| formula | symmetry | system | method | remark | result |
|---|---|---|---|---|---|
| H-saturated Ge(100)-2×1 (two H per dimer, one on each Ge) | - | band of the antisymmetric N-C stretch of CH3 bonded to N (one mode per cell) at the reacting site after the step Ge-H* + SiMe3(NMe2) → Ge-NMe2* + SiHMe3, in-plane cell area of 1.3 nm² | DFT (PBEsol) | not checked against measurements; the product may have lower forms | IR band intensity per simulation cell (electric field along the surface normal) 2.6 km/mol |
| rhombohedral barium titanium oxide | - | molybdenum replacing barium, atoms exchanged with reservoirs of the pure elements | rev-vdW-DF2 with HSE06 band edges | not checked against measurements | defect formation energy E^f for a mid-gap Fermi level 4.46 eV; equilibrium charge state for a mid-gap Fermi level 4 e |
| amorphous In-Zn mixed oxide with a molar In-to-Zn ratio of 1:2 | - | O atom (bonded to 1 In and 3 Zn; 2.92 Å from the defect) at an O vacancy (charge +2; the missing O was bonded to 1 In and 3 Zn; nearest metals Zn at 2.0 Å, Zn at 2.1 Å, Zn at 2.5 Å, In at 2.8 Å and In at 2.9 Å) | HSE06 on r²SCAN geometries | such values missed their lab check; a learned potential made the glass; includes a lasting rearrangement of the glass | ¹⁷O quadrupole coupling constant (C_Q) 2.34 MHz |
| ordered Hf₀.₅Zr₀.₅O₂ | Pc, No. 7 | scandium–silicon defect pair (Sc_Hf–Si_Hf), polar orthorhombic phase, alternating Hf/Zr (001) layers, charge state -1 | r2SCAN meta-GGA | such values missed their lab check, which had only other elements | initial-state Zr 3d BE shift vs. pristine bulk (one atom, 2.8 Å from defect center) -0.11 eV; initial-state Hf 4f BE shift vs. pristine bulk (one atom, 4.4 Å from defect center) -0.51 eV; initial-state Zr 3d BE shift vs. pristine bulk (one atom, 5.2 Å from defect center) -0.38 eV |